- corundum (Al2O3), Ca(Al), charge +1, spin 1, about C1 symmetry, nucleus: Al with 6 O at 1.80 to 2.16 Å, 2.16 Å from the atom with the most spin: r2SCAN on HSE06 geometries quadrupole coupling eQVzz/h of ²⁷Al -6.40 MHz, net spin on the atom (in its Voronoi cell) -0.005 electrons
- AlN, (Zr(Al)–S(N)) defect complex, charge +1, spin 1/2, about Cs symmetry, nucleus: Al with 4 N at 1.86 to 1.90 Å, 3.23 Å from the atom with the most spin, mean of 2 alike: PBEsol on HSE06 geometries (remark: the sign means little, as η is near 1) quadrupole coupling eQVzz/h of ²⁷Al -2.90 MHz